bare GaAs(001)-β2(2×4), neutral N atom on As's site, 2.55 nm² cell
functional: rev-vdW-DF2//r²SCAN+rVV10
remark: r2SCAN+rVV10 missed its lab check
energy of segregation from the seventh to the first (top) atomic layer, negative when favourable: 0.24 eV
segregation energy from the seventh atomic layer to the third atomic layer (a fourfold site) (negative if favourable): -0.42 eV
segregation energy from the seventh atomic layer to the third atomic layer (a threefold site next to one anion) (negative if favourable): 0.33 eV
energy change on moving the atom from the seventh to the fifth atomic layer, negative if favourable: -0.23 eV